ZrTaNb2N4 (P3m1) by DFT (LDA) -> density of states within about 0.2 eV of the Fermi level 0.203 states/eV per atom
ordered Zr0.5Ti0.5S2 (R-3m) by DFT-PBE -> density of states within about 0.2 eV of the Fermi level 0.428 states/eV per atom
NiAs-type NbS (P6_3/mmc), +3% biaxial strain in the (0001) plane, other dimensions held by DFT (r2SCAN) -> density of states within about 0.2 eV of the Fermi level 0.685 states/eV per atom, mean Fermi velocity 5.216 10⁵ m/s, energy relative to the unstrained cell 30.57 meV/atom, mean in-plane stress, positive in tension 10.22 GPa
NaRu3Si2 (P6/mmm) by DFT-PBEsol -> density of states within about 0.2 eV of the Fermi level 1.014 states/eV per atom, spin polarisation near the Fermi level -3.23 %, largest spin moment on one atom 0.467 μB
CdSn2Te3 (P-3m1), on the lattice of CdGe2Te3 by DFT (r2SCAN) (remark: doubtful) -> density of states within about 0.2 eV of the Fermi level 0.148 states/eV per atom
LaMnAu2 (P4/mmm) by DFT-PBE -> density of states within about 0.2 eV of the Fermi level 0.648 states/eV per atom, mean Fermi velocity 4.425 10⁵ m/s, spin polarisation near the Fermi level -22.24 %, largest spin moment on one atom 3.950 μB
PdNb2Se6, isolated sheet by DFT (r2SCAN) -> density of states within about 0.2 eV of the Fermi level 0.153 states/eV per atom
Cd2SeTe (R-3m) by DFT-PBEsol -> density of states within about 0.2 eV of the Fermi level 0.305 states/eV per atom, mean Fermi velocity 4.894 10⁵ m/s, shear modulus (Hill average) 25.22 GPa, Young's modulus (Hill average) 66.73 GPa, elastic constant C11 92.99 GPa, elastic constant C12 46.14 GPa